{"formula": "HfZrO4", "sg": "Pc, no. 7", "case": "In_i diffusion, an ordered alloy, path: the lowest for long-range travel along one line, charge +1", "xc": "DFT (r2SCAN)", "remark": "a rival form or path lies close; not checked against measurements", "lowest eigenvalue of the saddle-point elastic dipole tensor relative to the orientation-averaged ground state (positive for lattice expansion) [eV]": -0.2, "intermediate principal value of the saddle-point elastic dipole tensor relative to the orientation-averaged ground state (positive = expansive) [eV]": 2.4, "ΔP_max, largest principal elastic dipole of the transition state after subtracting the orientation-averaged ground-state dipole (positive for dilatation of the crystal) [eV]": 16.6}
{"formula": "zinc-blende GaP", "case": "H_i diffusion, path: the lowest for long-range travel, charge -1", "xc": "DFT (PBEsol)", "remark": "not checked against measurements", "lowest eigenvalue of the saddle-point elastic dipole tensor relative to the orientation-averaged ground state (positive for lattice expansion) [eV]": -5.2, "intermediate principal value of the saddle-point elastic dipole tensor relative to the orientation-averaged ground state (positive = expansive) [eV]": 2.9, "ΔP_max, largest principal elastic dipole of the transition state after subtracting the orientation-averaged ground-state dipole (positive for dilatation of the crystal) [eV]": 2.9}
{"formula": "rutile SnO2", "sg": "P4_2/mnm, no. 136", "case": "F_i diffusion, path: the lowest for long-range travel along one line, charge -1", "xc": "DFT (r2SCAN)", "remark": "not checked against measurements", "lowest eigenvalue of the saddle-point elastic dipole tensor relative to the orientation-averaged ground state (positive for lattice expansion) [eV]": -2.8, "intermediate principal value of the saddle-point elastic dipole tensor relative to the orientation-averaged ground state (positive = expansive) [eV]": 1.1, "ΔP_max, largest principal elastic dipole of the transition state after subtracting the orientation-averaged ground-state dipole (positive for dilatation of the crystal) [eV]": 4.1}
{"formula": "fcc Al", "case": "migration of the W_Al–V_Al pair, path: the lowest for long-range travel", "xc": "DFT (r2SCAN)", "remark": "the same calculation in PBEsol missed its lab check", "lowest eigenvalue of the saddle-point elastic dipole tensor relative to the orientation-averaged ground state (positive for lattice expansion) [eV]": -5.2, "intermediate principal value of the saddle-point elastic dipole tensor relative to the orientation-averaged ground state (positive = expansive) [eV]": 0.8, "ΔP_max, largest principal elastic dipole of the transition state after subtracting the orientation-averaged ground-state dipole (positive for dilatation of the crystal) [eV]": 7.3}
{"formula": "anatase TiO2", "case": "Mn_i diffusion, path: the lowest for long-range travel, charge +3", "xc": "DFT (PBEsol)", "remark": "the supercell may bias an open shell's anisotropy; not checked against measurements", "lowest eigenvalue of the saddle-point elastic dipole tensor relative to the orientation-averaged ground state (positive for lattice expansion) [eV]": -5.5, "intermediate principal value of the saddle-point elastic dipole tensor relative to the orientation-averaged ground state (positive = expansive) [eV]": 2.6, "ΔP_max, largest principal elastic dipole of the transition state after subtracting the orientation-averaged ground-state dipole (positive for dilatation of the crystal) [eV]": 4.8}
{"formula": "hcp Ru", "sg": "P6_3/mmc, no. 194", "case": "migration of the Mo_Ru–V_Ru pair, path: the lowest for long-range travel", "xc": "DFT (PBEsol)", "remark": "a rival form or path lies close; this method missed its lab check", "lowest eigenvalue of the saddle-point elastic dipole tensor relative to the orientation-averaged ground state (positive for lattice expansion) [eV]": 0.7, "intermediate principal value of the saddle-point elastic dipole tensor relative to the orientation-averaged ground state (positive = expansive) [eV]": 6.9, "ΔP_max, largest principal elastic dipole of the transition state after subtracting the orientation-averaged ground-state dipole (positive for dilatation of the crystal) [eV]": 10.5}
{"formula": "4H-SiC", "sg": "P63mc", "case": "Ni migration by the interstitial mechanism, path: the lowest for long-range travel within one plane, charge 0", "xc": "DFT (PBEsol)", "remark": "not checked against measurements", "lowest eigenvalue of the saddle-point elastic dipole tensor relative to the orientation-averaged ground state (positive for lattice expansion) [eV]": -0.3, "intermediate principal value of the saddle-point elastic dipole tensor relative to the orientation-averaged ground state (positive = expansive) [eV]": 7.4, "ΔP_max, largest principal elastic dipole of the transition state after subtracting the orientation-averaged ground-state dipole (positive for dilatation of the crystal) [eV]": 12.4}
{"formula": "α-quartz SiO2", "case": "Au_i diffusion, path: the lowest for long-range travel along one line, charge -1", "xc": "hybrid DFT (HSE06)", "remark": "a rival form or path lies close; not checked against measurements", "lowest eigenvalue of the saddle-point elastic dipole tensor relative to the orientation-averaged ground state (positive for lattice expansion) [eV]": -4.2, "intermediate principal value of the saddle-point elastic dipole tensor relative to the orientation-averaged ground state (positive = expansive) [eV]": -0.9, "ΔP_max, largest principal elastic dipole of the transition state after subtracting the orientation-averaged ground-state dipole (positive for dilatation of the crystal) [eV]": 2.6}